Calculated properties

At the r²SCAN level, CaPtH2 in P4/mmm shows a plasma energy in r2SCAN of 7.06 eV, a resistivity at 300 K of a square wire 8 nm wide in r2SCAN of 9.1 μΩ cm, a phonon-limited resistivity at 77 K by Ziman's formula in r2SCAN of 1.13 μΩ cm, a rise of the phonon-limited resistivity with temperature at 300 K in r2SCAN of 0.55 % per K, a Drude lifetime of the electrons at 300 K of 12.0 fs and a ratio of the highest to the lowest resistivity by direction in r2SCAN of 2.39.